## Mg3PtIn3Ge2 (space group P-62m, No. 189)
r2SCAN results
mean interband ε2 from 800 to 2500 nm: 25

## TiTaBi (space group P4/nmm, No. 129)
r2SCAN+rVV10 results
mean interband ε2 from 800 to 2500 nm: 34

## Ca2Pt2Si (space group C2/c, No. 15)
r2SCAN results
mean interband ε2 from 800 to 2500 nm: 20

## Ca2RhPtP2 (space group Pmc2_1, No. 26)
r2SCAN results
mean interband ε2 from 800 to 2500 nm: 11

## Pa3Pd2Si4 (space group C2/m, No. 12)
r2SCAN results
mean interband ε2 from 800 to 2500 nm: 36

## ThRhP (space group P63/mmc)
r2SCAN results
mean interband ε2 from 800 to 2500 nm: 19

## BaCaAu2 (space group P4/mmm)
r2SCAN results
mean interband ε2 from 800 to 2500 nm: 19

## Ho3Ru2Ge3 (space group Cmcm, No. 63)
r2SCAN results
mean interband ε2 from 800 to 2500 nm: 26

## RhInGa (space group Pnma, No. 62)
r2SCAN results
mean interband ε2 from 800 to 2500 nm: 21

## NdMg3 (space group Fm-3m)
r2SCAN results
mean interband ε2 from 800 to 2500 nm: 21

## TaRh2Au (space group P4/mmm, No. 123)
r2SCAN results
mean interband ε2 from 800 to 2500 nm: 28

## Y2Rh9B6 (space group P6/mmm, No. 191)
r2SCAN results
mean interband ε2 from 800 to 2500 nm: 24